Computed values

the RPA on formation and cohesion (on PBEsol's orbitals) predicts that cubic Rb₂LiYF₆ [Fm3̄m, no. 225] has a formation energy by the RPA of -3.52 eV per atom and a cohesive energy by the RPA of 4.58 eV per atom.
r2SCAN predicts that NaCa7 [Fm-3m] has a net magnetic moment of 0.00 μB/atom.
r2SCAN gives Ba4Cu3ReO12 [P3m1] a formation energy of -1.94 eV/atom.
r²SCAN+rVV10 gives breithauptite (NiSb) a computed band gap of 0.00 eV.